Simulation summary

crystal, symmetry, system, method, remark, energy difference ΔE with respect to the unstrained lattice [meV/atom]
CoMn, P4/mmm, biaxially strained by -3% in the (110) plane, GGA-PBE, doubtful: it includes the strain energy of another functional's geometry, 56.46